Simulation summary

Cd4SSe3 (Pmn21), Te substituting for Se (site 1 of 2), 1 in 12 by DFT (r2SCAN) → energy of substitution 0.49 eV
MnBi2GeS6 (R3), Sb_Bi center (site 1 of 2), 1 of 6 replaced by SevenNet-l3i5 (machine-learned potential) (remark: not the ground state) → energy of substitution 0.29 eV
Ti3TaAl8 (Amm2) by DFT (r2SCAN) → lattice constant a 7.968 Å, cell length b 3.908 Å, lattice parameter c 12.13 Å
Ni5GeSi (P4/mmm), neutral Si_Ge center, 28 atoms per supercell by DFT (r2SCAN) → density of states within about 0.4 eV of the Fermi energy 0.447 states/eV per atom